Simulation summary

formula & space group & method & remark & result \\
\hline
Pt2PdGa & Fmmm & MACE-MPA-0 (machine-learned potential) & - & formation enthalpy -0.5 eV atom⁻¹ \\
MgNi$_{2}$AsP & Fmm2, no. 42 & HSE12 & doubtful: the cell and its end members may not have kept one structure & E$_{mix}$ (ref. MgNi$_{2}$P$_{2}$ and MgNi$_{2}$As$_{2}$, both I4/mmm) 10.22 meV atom⁻¹ \\